{"formula": "Ti (0001) [P6_3/mmc]/BaCu2O2 (100) [I4_1/amd] Schottky contact", "xc": "r2SCAN+rVV10 with HSE06 band edges", "remark": "this method failed a lab check: a barrier's change between two metals on one substrate", "φBn [eV]": 0.40, "φBp [eV]": 2.18}
{"formula": "Ti2Ga deposited on F-terminated diamond (111)", "xc": "r2SCAN meta-GGA", "specific interface energy γi [J/m2]": -3.68}
{"formula": "4H-SiC covered by Ca0.6Al0.4O1.2", "xc": "r2SCAN with hybrid band edges", "remark": "a learned potential made the glass", "hole injection barrier [eV]": 2.696}
{"formula": "Ni3Se2 (01-12) [R32]/CdGeAs2 (101) [I-42d] interface", "xc": "r2SCAN+rVV10", "remark": "this method failed a lab check: work of separation", "W_sep [J/m2]": 0.98}
{"formula": "interface between Au and SiO2", "xc": "r2SCAN meta-GGA", "remark": "a learned potential made the glass", "Φm,eff [eV]": 4.896, "work function Φ of the detached electrode [eV]": 5.151, "unrelaxed work of separation [J/m2]": 0.060}
{"formula": "MgTe2O5 (001) [Pbcn]/ZrO2 (001) [P4_2/nmc] interface", "xc": "r2SCAN+rVV10", "W_sep [J/m2]": 0.39, "shortest interatomic distance across the interface [Å]": 2.20, "potential step due to the interface dipole [eV]": -1.72}
{"formula": "P-4m2 InGaSb2(112) [zincblende (110)] on I-42d AgGaTe2(110), fit 2", "xc": "r2SCAN+rVV10", "remark": "not checked against measurements", "band offset VBM(InGaSb2) − VBM(AgGaTe2) [eV]": 0.46, "band offset CBM(InGaSb2) − CBM(AgGaTe2) [eV]": -0.30}
{"formula": "WSi2N4/GaSe van der Waals heterostructure", "xc": "HSE06 with r2SCAN's spin-orbit shift", "calculated Eg(GaSe) [eV]": 2.983, "calculated Eg(WSi2N4) [eV]": 2.730}